First-principles data

| crystal | system | method | remark | passivation reaction energy (negative if exothermic) exchanging atoms with N2 molecules and graphite (Fermi level at mid-gap of 4H-SiC) [eV] |
|---|---|---|---|---|
| Si vacancy with 4 N in place of 4 C beside it near the interface of nitrided SiO2 on the polar faces of 4H-SiC | 3.2 Å into 4H-SiC from interface 1, Si face (0001) of 4H-SiC against nitrided SiO2 | DFT (r2SCAN) | one site in one model; the defect moves or rebonds away from this site; its rebonding leaves an atom further out short of a bond; not checked against measurements | -12.52 |